Computed values

gas-phase MoO2Cl2 + Si2H6 ligand-exchange product complex before dissociation into MoH(O)2Cl and SiH3SiH2Cl, 2S+1 = 1 | ωB97X-D3(BJ) | entropy difference ΔS vs. free reactants (298 K, 1 bar) -144.4 J/(mol K) | sum of Hirshfeld atomic charges Σq over the fragment from reactant 1 -0.05 e
amorphous HfO2 with 6.7 OH per nm², reaction Hf(NMe2)4 → HfC8H24N4(H)* (in which the surface's O-H bond parts, with what it took from the surface in brackets; Hf(NMe2)4 = tetrakis(dimethylamido)hafnium) at a full inhibitor layer of butylphosphonic acid (bound by BuPO3H2 + OH* → PC4H10O3* + H2O; 3.3 per nm²), 1.19 nm² cell, gas at 10 Pa | transition-state theory on optB88-vdW//r²SCAN+rVV10 (remark: not checked against measurements; an unconfirmed saddle; one patch of a glass that a learned potential made; with estimated vibrations) | log10 of the forward rate constant from the adsorbed state (s⁻¹) at 250 °C -2.4